First-principles data

According to r²SCAN+rVV10, MoO<sub>2</sub>Cl<sub>2</sub> on AlN(10-10) with OH on all top Al sites and H on all top N sites, one per site (undissociated, 1.08 molecules/nm²) (remark: the surface is metastable, as it has a lower form) has a shortest bond from adsorbate Mo to surface O of 2.32 Å, a shortest N-H···Cl hydrogen bond length, from surface H to acceptor Cl of 2.53 Å, a largest Mo-Cl bond length change, adsorbed minus free molecule of 0.175 Å and a largest Mo-O bond length change, adsorbed minus free molecule of 0.004 Å.